First-principles data

1. H_O (one H on an O site) in amorphous In-Ga-Zn oxide with In:Ga:Zn = 1:3:2, H bound to a pair of Ga atoms at distances of 1.67 and 1.74 Å, q = +1, no O closer to H than the one at 2.77 Å: r²SCAN (remark: a learned potential made the glass; this method's wavenumbers just missed their lab check) largest harmonic wavenumber of the hydrogen vibrations 1688 cm⁻¹, Bader atomic charge of H -0.45 e
2. H_i in a-In-Ga-O (In:Ga = 1:5), q = -1, d(H–In) = 1.72 Å, d_min(H···O) = 2.34 Å: r²SCAN (remark: a learned potential made the glass; this method's wavenumbers just missed their lab check) largest harmonic wavenumber of the hydrogen vibrations 1794 cm⁻¹, Bader atomic charge of H -0.35 e
3. an O vacancy holding one H in amorphous In-Ga oxide (In:Ga = 1:1), charge +1, with H bonded to Ga at 1.68 Å, In at 1.92 Å, and 2.63 Å from the nearest O: r²SCAN (remark: a learned potential made the glass; this method's wavenumbers just missed their lab check) largest harmonic wavenumber of the hydrogen vibrations 1716 cm⁻¹, Bader atomic charge of H -0.49 e
4. substitutional H on an O site in amorphous indium gallium oxide (In/Ga = 2/1), q = -1, H–Ga = 1.74 Å, H–In = 1.90 Å, nearest O at 2.63 Å from H: r²SCAN (remark: a learned potential made the glass; this method's wavenumbers just missed their lab check) largest harmonic wavenumber of the hydrogen vibrations 1474 cm⁻¹, Bader atomic charge of H -0.49 e
5. H_i defect in amorphous In-Ga-Zn oxide, cation ratio In:Ga:Zn = 2:1:1, q = -1, H–Ga = 1.90 Å, H–In = 2.01 Å, nearest O at 2.42 Å from H: r²SCAN (remark: a learned potential made the glass; this method's wavenumbers just missed their lab check) largest harmonic wavenumber of the hydrogen vibrations 1124 cm⁻¹, Bader atomic charge of H -0.51 e
6. H_i in a-Ga-Zn-O (Ga:Zn = 1:2), H bound to a pair of Zn atoms at distances of 1.62 and 1.70 Å, q = -1, no O closer to H than the one at 2.79 Å: r²SCAN (remark: a learned potential made the glass; this method's wavenumbers just missed their lab check) largest harmonic wavenumber of the hydrogen vibrations 1568 cm⁻¹, Bader atomic charge of H -0.41 e
7. H interstitial in low-density amorphous InGaZnO4 (5.24 g/cm³), q = -1, d(H–In) = 1.73 Å, d_min(H···O) = 2.83 Å: r²SCAN (remark: a learned potential made the glass; this method's wavenumbers just missed their lab check) largest harmonic wavenumber of the hydrogen vibrations 1736 cm⁻¹, Bader atomic charge of H -0.33 e
8. interstitial H in amorphous In-Zn oxide (In:Zn = 1:5), charge -1, with H bonded to Zn at 1.63 Å, In at 1.88 Å, Zn at 2.19 Å, and 2.56 Å from the nearest O: r²SCAN (remark: a learned potential made the glass; this method's wavenumbers just missed their lab check) largest harmonic wavenumber of the hydrogen vibrations 1750 cm⁻¹, Bader atomic charge of H -0.45 e